{"formula": "GaAlNP", "sg": "R3m", "xc": "DFT (PBEsol)", "formation energy [eV per atom]": -0.51}
{"formula": "Cd3Hg3SSe5", "sg": "P3m1", "xc": "LAK", "remark": "doubtful: it includes the strain energy of another functional's geometry", "formation energy [eV per atom]": -0.45}
{"formula": "In3P2As", "sg": "Cm", "xc": "DFT (PBE)", "formation energy [eV per atom]": -0.23}
{"formula": "PZO", "sg": "P4mm", "xc": "MACE-MPA-0 (machine-learned potential)", "formation energy [eV per atom]": -2.58}